Simulation summary

Fe₄IrCoSi₂ (space group P4̄m2) by PET-OMat-S (machine-learned potential) → lowest zone-centre optic mode frequency (negative when imaginary) 124.3 cm⁻¹
Rb₂Sn₂O₃ (space group R3̄m), shear strain of +2.4% between the [11̄00] and [0001] directions by PBEsol → lowest zone-centre optic mode frequency (negative when imaginary) 36.78 cm⁻¹
ZnInPTe (space group R3m) by N12 → lowest zone-centre optic mode frequency (negative when imaginary) 46.30 cm⁻¹
carbon dioxide (space group Pbcn), external pressure of 4 GPa by SevenNet-0+D3(BJ) (machine-learned potential) → lowest zone-centre optic mode frequency (negative when imaginary) 14.69 cm⁻¹
Cd₆S₂Se₃Te (space group Cm) by MACE-MPA-0 (machine-learned potential) → lowest zone-centre optic mode frequency (negative when imaginary) 32.11 cm⁻¹
chlorine (space group Cmce), external pressure of 6 GPa by LDA → lowest zone-centre optic mode frequency (negative when imaginary) 54.95 cm⁻¹
Ti4InC2O (space group P-6m2) by HSE06 → lowest zone-centre optic mode frequency (negative when imaginary) 85.01 cm⁻¹
Nb₃W₂ (space group C2/m) by PET-OMat-S (machine-learned potential) → lowest zone-centre optic mode frequency (negative when imaginary) 112.7 cm⁻¹
RbMgAgTe2 (space group I-4m2) by AM05 → lowest zone-centre optic mode frequency (negative when imaginary) 44.82 cm⁻¹
BaAl₂HfO₆ (space group P4/mmm) by SevenNet-0 (machine-learned potential) → lowest zone-centre optic mode frequency (negative when imaginary) -220.1 cm⁻¹
MgLa₄Ag₂Zn (space group R3̄m) by PBEsol → lowest zone-centre optic mode frequency (negative when imaginary) 39.19 cm⁻¹
RuNb₂Cr₂N₅ (space group Imm2) by MACE-MPA-0 (machine-learned potential) → lowest zone-centre optic mode frequency (negative when imaginary) -69.53 cm⁻¹
strontium trisulfide (space group P4̄2₁m) by AM05 → lowest zone-centre optic mode frequency (negative when imaginary) 93.37 cm⁻¹
FeNiAu₂ (space group P4mm) by PBEsol → lowest zone-centre optic mode frequency (negative when imaginary) 65.88 cm⁻¹
Mn₅Fe₂Pt₇ (space group P4/mmm) by PET-OMat-S (machine-learned potential) (remark: not the ground state) → lowest zone-centre optic mode frequency (negative when imaginary) 39.04 cm⁻¹
Ga₃PBiSb (space group P3m1) by LDA → lowest zone-centre optic mode frequency (negative when imaginary) 34.29 cm⁻¹
Ag₃CuAl₄ (space group Pmmm) by PET-OMat-S (machine-learned potential) → lowest zone-centre optic mode frequency (negative when imaginary) 45.79 cm⁻¹
AuSbO2 (space group P63/mmc) by optPBE-vdW → lowest zone-centre optic mode frequency (negative when imaginary) -119.3 cm⁻¹
wurtzite indium antimonide by PET-OMat-S+D3(BJ) (machine-learned potential) → lowest zone-centre optic mode frequency (negative when imaginary) 20.92 cm⁻¹
Ni₁₂MgSi₃ (space group P4/mmm) by PBEsol → lowest zone-centre optic mode frequency (negative when imaginary) 88.50 cm⁻¹
ZrRh₆Al (space group P4/mmm) by PBEsol → lowest zone-centre optic mode frequency (negative when imaginary) 115.2 cm⁻¹
InAl₂NAs₂ (space group P3m1) by PET-OMat-S (machine-learned potential) → lowest zone-centre optic mode frequency (negative when imaginary) 29.78 cm⁻¹
NaPbSb (space group P6₃mc) by PET-OMAD-S (machine-learned potential) → lowest zone-centre optic mode frequency (negative when imaginary) 39.62 cm⁻¹
RbCoCrF₆ (space group P312) by PET-OMat-S (machine-learned potential) → lowest zone-centre optic mode frequency (negative when imaginary) 74.02 cm⁻¹
Nb₃Ru₄Zn (space group R3̄m) by PBEsol → lowest zone-centre optic mode frequency (negative when imaginary) 123.3 cm⁻¹
GaInS2 (space group R-3m) by PET-MAD-S 1.6 (machine-learned potential) → lowest zone-centre optic mode frequency (negative when imaginary) -32.73 cm⁻¹
Au₃Bi₃Te₅Se (space group Cm) by PET-OMAD-S (machine-learned potential) → lowest zone-centre optic mode frequency (negative when imaginary) 30.95 cm⁻¹
Pt₅NiCu₄ (space group P4/mmm) by PET-OMat-S (machine-learned potential) → lowest zone-centre optic mode frequency (negative when imaginary) 38.76 cm⁻¹
ScBiRu₂O₆ (space group C2/m) by MACE-MPA-0 (machine-learned potential) → lowest zone-centre optic mode frequency (negative when imaginary) -286.4 cm⁻¹
Sr₃Ga₃Ge₂NbO₁₄ (space group P321) by MACE-MPA-0 (machine-learned potential) → lowest zone-centre optic mode frequency (negative when imaginary) 53.58 cm⁻¹
CuAg₃ (space group Pm3̄m) by LDA → lowest zone-centre optic mode frequency (negative when imaginary) 119.3 cm⁻¹
Ba₂SbGeAs (space group P2₁/m) by PET-OMat-S (machine-learned potential) → lowest zone-centre optic mode frequency (negative when imaginary) 39.17 cm⁻¹